First-principles data

According to r2SCAN, GaAgPd4 in Cmmm has a DOS(E_F) of 0.33 per eV per atom. At the r2SCAN level, Hg3La in P6_3/mmc shows a DOS(E_F) of 0.65 per eV per atom. According to r2SCAN, Sn3Zn3Sr in R-3m has a DOS(E_F) of 0.35 per eV per atom. According to r2SCAN, LaSrGe in Pnma has a DOS(E_F) of 0.27 per eV per atom. At the r2SCAN level, ZrRh6In5 in Cmmm shows a DOS(E_F) of 0.30 per eV per atom. At the r2SCAN level, InPtMg2Sr in I4mm shows a DOS(E_F) of 0.52 per eV per atom. According to r2SCAN, YAu2Zn4 in Cmmm has a DOS(E_F) of 0.36 per eV per atom. According to r2SCAN, Sc2ZrRu in Immm has a DOS(E_F) of 0.67 per eV per atom. According to r2SCAN, Ni4MgLa2As3 in P-4m2 has a DOS(E_F) of 0.61 per eV per atom. At the r2SCAN level, tricopper silicide in Cmcm shows a DOS(E_F) of 0.25 per eV per atom. According to r2SCAN, InZn5Ba12 in Immm has a DOS(E_F) of 0.92 per eV per atom. At the r2SCAN level, ZnPt7 in Fm-3m shows a DOS(E_F) of 1.16 per eV per atom.